Q: What does PBEsol give for the band of the O-H stretch of OH bonded to Hf (one mode per cell) at the reacting site after the step Hf-O-H* + TiCl4 → Hf-O-TiCl3* + HCl (earlier: HfCl4 binds at O-H and loses Cl as HCl, then H2O replaces the grafted group's Cl with OH, releasing HCl (three times)) on α-cristobalite SiO2(101) with 4.9 single silanols per nm² (1.6 nm² cell) (remark: not checked against measurements; the product may have lower forms)?
A: The infrared intensity (per cell, field normal to the surface) is 34 km/mol.